Ga₆Al₂As₇Sb (Pmm2), selenium incorporated on the arsenic sublattice (site 3 of 4), 1 in 14
functional: hybrid DFT (HSE06)
remark: doubtful: it includes the strain energy of another functional's geometry
substitution energy: 0.79 eV

CaScZn4 (F-43m), Zr substituting for Sc, 1 in 4
functional: DFT-PBEsol
substitution energy: 0.52 eV

Ga5AlSn (P4/mmm), Cd substituting for Sn, 1 in 4
functional: DFT-PBEsol
substitution energy: 0.09 eV

MnCo₂InN (P2/m), bismuth incorporated on the indium sublattice, 1 in 6
functional: DFT-PBEsol
remark: not the ground state
substitution energy: 1.45 eV